Crystal & Space group & Theory & Calculated onset above band gap [eV] & Onset of direct absorption at 10 per μm [eV] & Direct absorption at 589 nm [per μm] & Efficiency of an ideal solar cell 0.5 μm thick by direct absorption [%] \\
\hline
Rb$_{2}$PbHgO$_{4}$ & C2, monoclinic & r2SCAN shifted to the HSE06 gap & 0.43 & 3.34 & 0.00 & 5.5 \\